Computed values

compound  functional  remark  result
gaseous BMe2(OH)  PBE0-D3(BJ)  -  μ 1.38 D; orbital energy of the HOMO -8.43 eV; calculated frontier orbital energy gap 8.13 eV; vibrational zero-point energy 242.4 kJ/mol; standard absolute molar entropy, 298 K 312 J/(mol K); strongest infrared absorption peak, harmonic wavenumber 1356 cm-1
gaseous Co(OC6H5)(CO)2  ωB97X-D3(BJ)  a ground state's spin is unsure  μ 3.71 D